Calculated properties

YRh2GaSi (yttrium rhodium gallium silicide) (space group P4/nmm), neutral interstitial gallium (Ga_i), 30-site supercell, all Δμ = 0 relative to the elemental phases
functional: r2SCAN+SOC
remark: doubtful: it includes the strain energy of another functional's geometry
E_f: 2.4 eV

Hf2FeCu intermetallic (space group Fm-3m), (110)-oriented surface, slab thickness = 4.5 Å
functional: r2SCAN+rVV10
workfunction: 4.0 eV

lead diiodide (space group P3m1), free-standing 2D crystal, number of layers: 4
functional: r2SCAN+rVV10
energy of cleavage: 0.2 J/m2

copper diselenide, slab model of the (10-10) surface, t ≈ 10 Å, outermost Se atoms replaced with S
functional: N12
mean density of states in a window of roughly ±0.2 eV centred on EF: 0.492 states/eV per atom

AgZn2Ga intermetallic (space group P4/mmm)
functional: BEEF-vdW
remark: doubtful: the k-mesh, or the interpolation on it, may be too coarse
mean density of states in a window of roughly ±0.4 eV centred on EF: 0.276 states/eV per atom

Rh2ZnGe (rhodium zinc germanide) (space group P4/mmm)
functional: r2SCAN
mean density of states in a window of roughly ±0.2 eV centred on EF: 0.366 states/eV per atom
mean magnitude of the group velocity on the Fermi surface: 4.729 10⁵ m/s

La3LuNi4Sn2 intermetallic (space group Amm2)
functional: MS0
remark: doubtful: it includes the strain energy of another functional's geometry
mixing energy relative to La2Ni2Sn and Lu2Ni2Sn in the P4/mbm structure: 12.88 meV atom⁻¹

SnZrSSe3 (space group Pm), free-standing 2D crystal, 1L
functional: MS0
hole effective mass (harmonic mean over directions): 0.293 m₀

Ca3ScCoO6 (space group R-3c), Mg substituting for Co, 1 in 4
functional: EV93
net spin magnetic moment per cell: 0.996 μB
largest atomic spin magnetic moment: 0.344 μB

Ta4Co5Sb5 (tantalum cobalt antimonide) (space group I-4), neutral cobalt vacancy (V_Co) (8-fold site), 28 atoms/cell
functional: HSE06
calculated largest energy gap near the Fermi level: 1.021 eV
calculated ε(lowest unoccupied) − ε(highest occupied): 0.000 eV

MgVN2 (magnesium vanadium nitride) (space group R-3m), (10-10)-oriented surface, slab thickness = 5.0 Å
functional: r2SCAN
mean density of states in a window of roughly ±0.2 eV centred on EF: 0.170 states/eV per atom
spin polarization ratio near the Fermi energy: 34.01 %
largest atomic spin magnetic moment: 1.012 μB

BaRuV2O8 (barium ruthenium vanadium oxide) (space group P-3m1), (10-10)-oriented surface, slab thickness = 9.5 Å
functional: PBEsol
E_vac − E_VBM: 4.1 eV

TiPdNiGa (space group F-43m)
functional: r2SCAN
ΔHf: -0.6 eV atom⁻¹

Nb2Cu intermetallic (space group P4/nmm), (100)-oriented surface, slab thickness = 8.1 Å
functional: HSE06
mean density of states in a window of roughly ±0.2 eV centred on EF: 0.454 states/eV per atom

PtAl4Ge (space group P4/mmm), (101) surface, 10.3 Å film
functional: BLYP
remark: doubtful
workfunction: 3.3 eV

Sc5Sb4Se (space group Immm), neutral interstitial antimony (Sb_i), 30 atoms/cell
functional: r2SCAN
remark: doubtful: the result may have an error that comes from the set-up or the analysis
largest atomic shift in the host crystal: 2.648 Å

Zn2Cd2Se3Te (space group R3m), indium-for-cadmium substitution (In_Cd) (site 1 of 2), substituted fraction x = 1/8
functional: rev-vdW-DF2
calculated ε(lowest unoccupied) − ε(highest occupied): 0.000 eV

Mn2Rh3Ge (manganese rhodium germanide) (space group Cmmm)
functional: r2SCAN
longitudinal wave speed cL in a polycrystal: 5.617 km s⁻¹
transverse sound velocity vt of the polycrystalline aggregate: 3.018 km s⁻¹
Debye temperature ΘD from the average sound velocity: 417.1 K

RuAgSn4 intermetallic (space group Fmmm), neutral interstitial ruthenium (Ru_i), 24-site supercell, all Δμ = 0 relative to the elemental phases
functional: revTPSS
remark: doubtful: it includes the strain energy of another functional's geometry
E_f: 0.4 eV

In2GaAl5N8 (indium gallium aluminum nitride) (space group Cm), yttrium-for-indium substitution (Y_In) (site 1 of 2), substituted fraction x = 1/4
functional: HSE06
calculated largest energy gap near the Fermi level: 3.423 eV
calculated ε(lowest unoccupied) − ε(highest occupied): 3.423 eV

Mg3HfNi4 intermetallic (space group P4/mmm), neutral magnesium vacancy (V_Mg) (next to 1 Hf, 5 Mg and 8 Ni), 32-site supercell, all Δμ = 0 relative to the elemental phases
functional: PBEsol
E_f: 2.3 eV

AlCdSbSe (space group R3m)
functional: r2SCAN
a-axis length: 4.350 Å
c: 21.24 Å

Sc2CuSe4 (scandium copper selenide) (space group I41/amd), chlorine-for-selenium substitution (Cl_Se), substituted fraction x = 1/16
functional: r2SCAN+SOC
mean density of states in a window of roughly ±0.4 eV centred on EF: 0.463 states/eV per atom

YSc2N (yttrium scandium nitride) (space group R-3m)
functional: SevenNet-0 (machine-learned potential)
remark: without LO-TO splitting
highest optical phonon frequency at Γ: 449 1/cm